formula, system, method, remark, "Ga 2p3/2 binding energy (referenced to the vacuum level of the adsorbate-free surface, calibrated to one measured line) [eV]"
α-cristobalite SiO2(101) slab with single (Q3) silanols at a coverage of 4.9 nm⁻², "Ga atom (in C4H11GaN2; bonded to 2 N, and to 2 O of the surface) of the adsorbed product of the step O-Ga(NMe2)2* + H → O-Ga(NMe2)(NMeCH2)* + H2 (earlier: Ga(NMe2)3 monomer binds at O-H and loses NMe2 as HNMe2), surface concentration Γ = 0.61 nm⁻²", HSE06 ΔSCF on r²SCAN+rVV10 geometries, "its lab check passed, but had no case like this; its calibration, in a metal, may not carry over; the product may have lower forms", 1123.72